transition-state theory on HSE06-D3(BJ)//r2SCAN+rVV10 run on Si0.5Ge0.5(100)-(2×1):H surface (one H per dimer atom), reaction Si-H* + MoO2Cl2 → Si-MoO2Cl* + HCl (ligand exchange on a hydrogen-ended surface), A = 1.22 nm² per surface cell (remark: not checked against measurements; one random arrangement of the alloy) finished: log10 of the rate constant in s⁻¹ from the adsorbed state at 300 °C = 2.9, log10 of the rate constant in s⁻¹ from the adsorbed state at 400 °C = 4.4
transition-state theory on HSE06-D3(BJ)//r2SCAN+rVV10 with a CCSD(T) cluster correction run on Si(111), with one CH3 on each top Si atom, etch step (*Si)3Si(CH3) + HF(g) + HF(g) → (*Si)2SiF(CH3) + *SiH + HF(g) (HF breaking the Si-Si back bond, with a second HF as the proton's relay), 1.15 nm² cell (remark: r2SCAN+rVV10 missed its lab check on barriers) finished: log10 of the rate constant in s⁻¹ for reaction from the adsorbed state at 25 °C = -25.2, log10 of the rate constant in s⁻¹ for reaction from the adsorbed state at 250 °C = -10.4, log10 of the rate constant in s⁻¹ for reaction from the adsorbed state at 600 °C = -2.6
transition-state theory on ωB97M-V//r2SCAN+rVV10 run on α-cristobalite SiO2(101) with 4.9 single silanols per nm², reaction O-H* + SiMe3Cl + H2O → O-SiMe3* + HCl + H2O (first ligand exchange), 1.63 nm² cell (remark: r2SCAN+rVV10 missed its lab check on barriers) finished: log10 of the rate constant in s⁻¹ from the adsorbed state at 100 °C = -5.3, log10 of the rate constant in s⁻¹ from the adsorbed state at 200 °C = -1.8, log10 of the rate constant in s⁻¹ from the adsorbed state at 300 °C = 0.4, log10 of the rate constant in s⁻¹ from the adsorbed state at 400 °C = 1.9
transition-state theory on HSE06-D3(BJ)//r2SCAN+rVV10 run on otherwise H-passivated 4H-SiC(0001) surface with bilayer-high steps, reaction F* + H* → HF(g) (recombinative desorption) at an atom of a step's edge and the lower terrace's nearest (C-F and Si-H), A = 2.62 nm² per surface cell (remark: r2SCAN+rVV10 missed its lab check on barriers) finished: log₁₀ of the first-order rate constant for barrier crossing at 1100 °C, in s⁻¹ = 4.1, log₁₀ of the first-order rate constant for barrier crossing at 1350 °C, in s⁻¹ = 5.6, log₁₀ of the first-order rate constant for barrier crossing at 1600 °C, in s⁻¹ = 6.8
transition-state theory on r2SCAN+rVV10 run on OH-covered bixbyite In2O3(111), bridging OH site density 3.4 per nm², reaction O-H* + SiH(NMe2)3 → O-SiH(NMe2)2* + HNMe2 (first ligand exchange), A = 1.78 nm² per surface cell (remark: this method missed its lab check on barriers) finished: log10 of the rate constant in s⁻¹ from the adsorbed state at 100 °C = 5.4, log10 of the rate constant in s⁻¹ from the adsorbed state at 200 °C = 6.8, log10 of the rate constant in s⁻¹ from the adsorbed state at 300 °C = 7.6, log10 of the rate constant in s⁻¹ from the adsorbed state at 400 °C = 8.3